LiScPdSn (110) [F-43m], 9.1 Å slab; HISS+SOC; ionization potential (IP) 2.71 eV
Pb4SnS4Se [Cm]; r2SCAN0; calculated largest gap near EF 1.391 eV; calculated ε(lowest unoccupied) − ε(highest occupied) 1.391 eV
plumboselite (Pb3SeO5), Sb atom occupying a Se lattice site (SbSe), 1 in every 4 substituted; MS-PBEl (remark: doubtful: it includes the strain energy of another functional's geometry); substitutional energy 0.30 eV
Ba2VO4 (001) [I4/mmm], 19.9 Å slab; MS0; calculated electronic band gap 0.72 eV
NbRuFePt [Pmmm], neutral Nb-on-Ru antisite, 32-atom cell, from the pure elements; r2SCAN+rVV10 (remark: doubtful: it includes the strain energy of another functional's geometry); energy of formation 0.79 eV
Ca3Mg7In4 [P-1], neutral Ca on the Mg site (CaMg) (next to 2 Ca, 3 In and 5 Mg), supercell size: 28 atoms, reference: pure elements; DFT-PBEsol; energy of formation 0.22 eV
ZrMoSi4C6 [Pmm2], Hf substituting for Zr, 1 in 4; DFT-r2SCAN; DOS within ~0.4 eV of EF 0.178 states/eV per atom
Sr2InNbO6 (010) [P21/c], 8.6 Å slab; DFT-HSE06; CBM depth below vacuum 2.76 eV
C14 Mg2Lu; DFT-PBEsol; formation energy -0.02 eV per atom
RhSn4 (001) [I41/acd], 17.4 Å slab; DFT-PBEsol; surface energy 0.60 J/m^2
ZrSnO4 (100) [I-4m2], 9.9 Å slab; TASK; ionization potential (IP) 6.62 eV
Fe3Sn2Ge [P6/mmm], As atom occupying a Ge lattice site (AsGe), 1 in every 6 substituted; DFT-r2SCAN (remark: not the ground state); lattice constant a 5.126 Å; lattice constant c 4.582 Å; doped-site bond distance d_avg, averaged over the 6 nearest neighbours 2.569 Å; lattice volume change on a per-atom basis 0.478 %